{"formula": "tetragonal intermetallic AuSn4", "sg": "I41/a, tetragonal", "xc": "LAK", "density of states N(E) averaged over approximately EF ± 0.2 eV [states/eV per atom]": 0.461}